With phonons at Γ and the response to a field (r2SCAN+rVV10), we obtain for TlBiSe$_{2}$ (No. 166) a low-frequency dielectric constant used as input to AMSET of 84.9 and an effective polar optical phonon energy of 17 meV.

Calculations on Sc$_{2}$GeI$_{2}$ (No. 166) with phonons at Γ and the response to a field (r2SCAN+rVV10) yield a low-frequency dielectric constant used as input to AMSET of 20.1 and an effective polar optical phonon energy of 31 meV.

Calculations on MgBeGe2As4 (I-4) with phonons at Γ and the response to a field (r2SCAN) yield a low-frequency dielectric constant used as input to AMSET of 12.7 and an effective polar optical phonon energy of 36 meV.

With phonons at Γ and the response to a field (r2SCAN+U), we obtain for CuVO$_{3}$ (No. 2) (temperature: 600, bands: hse06, carriers: electrons, doping: 19) a low-frequency dielectric constant used as input to AMSET of 10.4 and an effective polar optical phonon energy of 43 meV.

Calculations on Be$_{4}$Te$_{3}$Se (No. 215) (temperature: 300, carriers: electrons, doping: 19) with phonons at Γ and the response to a field (r2SCAN+rVV10) yield a low-frequency dielectric constant used as input to AMSET of 8.1 and an effective polar optical phonon energy of 62 meV.

With phonons at Γ and the response to a field (r2SCAN+rVV10), we obtain for Rb$_{2}$SnP$_{2}$ (No. 72) a low-frequency dielectric constant used as input to AMSET of 10.1 and an effective polar optical phonon energy of 20 meV.

Calculations on BiIn2GaS6 (P21/m) with phonons at Γ and the response to a field (r2SCAN+rVV10) yield a low-frequency dielectric constant used as input to AMSET of 18.7 and an effective polar optical phonon energy of 28 meV.

With phonons at Γ and the response to a field (r2SCAN+rVV10), we obtain for CuPdSbS$_{3}$ (No. 19) a low-frequency dielectric constant used as input to AMSET of 25.3 and an effective polar optical phonon energy of 15 meV.

Calculations on Pb3SnTe4 (R-3m) (temperature: 600, bands: hse06, carriers: holes, doping: 19) with phonons at Γ and the response to a field (r2SCAN+rVV10) yield a low-frequency dielectric constant used as input to AMSET of 547.3 and an effective polar optical phonon energy of 15 meV.

Calculations on AgMg$_{2}$GaS$_{4}$ (No. 121) with phonons at Γ and the response to a field (r2SCAN) yield a low-frequency dielectric constant used as input to AMSET of 7.3 and an effective polar optical phonon energy of 45 meV.

With phonons at Γ and the response to a field (r2SCAN), we obtain for Mg$_{2}$GaPN$_{4}$ (No. 7) (temperature: 600, bands: hse06, carriers: electrons, doping: 19) a low-frequency dielectric constant used as input to AMSET of 8.6 and an effective polar optical phonon energy of 92 meV.

With phonons at Γ and the response to a field (r2SCAN+rVV10), we obtain for Ca3SbN (Pm-3m) a low-frequency dielectric constant used as input to AMSET of 22.3 and an effective polar optical phonon energy of 38 meV.

With phonons at Γ and the response to a field (r2SCAN+rVV10), we obtain for rock-salt CaO (Fm-3m) (temperature: 300, carriers: electrons, doping: 19) a low-frequency dielectric constant used as input to AMSET of 13.5 and an effective polar optical phonon energy of 71 meV.

Calculations on Cu$_{2}$Ga$_{2}$TeS$_{3}$ (No. 5) with phonons at Γ and the response to a field (r2SCAN) yield a low-frequency dielectric constant used as input to AMSET of 11.1 and an effective polar optical phonon energy of 37 meV.

Calculations on Ba$_{2}$Zn$_{2}$Sb$_{2}$O (No. 194) with phonons at Γ and the response to a field (r2SCAN) yield a low-frequency dielectric constant used as input to AMSET of 18.7 and an effective polar optical phonon energy of 26 meV.

With phonons at Γ and the response to a field (r2SCAN+rVV10), we obtain for TeSe5 (C2) a low-frequency dielectric constant used as input to AMSET of 15.1 and an effective polar optical phonon energy of 15 meV.